First-principles data

Within HSE, substitutional C on the O site plus added F near the a-SiO2/a-InGaZnO4 heterointerface (interface model 2) (3.7 Å from interface 1 on the amorphous InGaZnO4 side) (remark: one site in one model; this method missed its lab check) is found to have a C-13 isotropic hyperfine constant (A_iso) on the maximum-spin atom, charge state +4 of 298.2 MHz.

the oxygen vacancy with 2 added fluorine atoms near the interface of SiO2 deposited on 4H-SiC(11-20) (0.6 Å from interface 1 on the amorphous SiO2 side) was studied in HSE (remark: one site in one model; its rebonding leaves an atom further out short of a bond; this method missed its lab check), where its C-13 isotropic hyperfine constant (A_iso) on the maximum-spin atom, charge state +1 equals 105.8 MHz.